KTa2Mo2Si8N16 in Amm2, no. 38, (100) slab / the study of adsorption in HSE06 (starting from r2SCAN's structures) / DFT-HSE06 adsorption energy of atomic oxygen 3.07 eV
TaNbO4F2 in Pnma / r2SCAN+rVV10 / magnetic moment 0.00 Bohr magnetons per atom